Simulation summary

When gaseous Ge2H4 (name: digermene) is calculated with r²SCAN-D4//ωB97X-D3(BJ) (remark: not checked against measurements), the adiabatic ionisation energy is 7.83 eV, the E(neutral) − E(anion) with both at the neutral equilibrium geometry is 0.67 eV, the EA_adiab is 1.63 eV and the anion vertical electron detachment energy (VEDE) is 1.97 eV.